Calculated properties

monoclinic ZrO$_2$ [No. 14], Al incorporated on the Zr sublattice neighboring an O vacancy defect (Al$_{\mathrm{Zr}}$–Vac$_{\mathrm{O}}$), charge +2, spin 1/2, on the O site with 3 Zr at a mean 2.09 Å, about C1 symmetry, nucleus: Zr with 7 O at 2.04 to 2.30 Å, 4.35 Å from the atom with the most spin; PBEsol on HSE06 geometries (remark: the isotropic part lacks core polarization); anisotropic component (A∥ − A$_{iso}$)/2 of the ⁹¹Zr hyperfine tensor -2.85 MHz
zircon-type ZrSiO$_4$, N incorporated on the O sublattice (N$_{\mathrm{O}}$), charge +3, spin 1, about C1 symmetry, nucleus: Zr with 8 O at 2.02 to 2.71 Å, 3.68 Å from the atom with the most spin; HSE06 hybrid DFT (remark: this charge is never the stable one; a lower, rearranged state exists; the isotropic part lacks core polarization); anisotropic component (A∥ − A$_{iso}$)/2 of the ⁹¹Zr hyperfine tensor -0.58 MHz
HfZrO4 [Pc], La on Hf's site next to Si on Hf's site, polar orthorhombic phase, Hf and Zr in alternate (001) planes, charge 0, spin 1/2, about C1 symmetry, nucleus: Zr with 7 O at 2.06 to 2.33 Å, 2.17 Å from the atom with the most spin; HSE06 hybrid DFT (remark: a lower, rearranged state exists; the isotropic part lacks core polarization); anisotropic component (A∥ − A$_{iso}$)/2 of the ⁹¹Zr hyperfine tensor -2.82 MHz